DFT results

Compound, Symmetry, Functional, Mean Bader charge (Mg) [e], Mean Bader charge (Pd) [e], Mean Bader charge (Ag) [e]
Mg₆Pd₁₀Ag, P3̄1m, r2SCAN, 1.59, -0.91, -0.37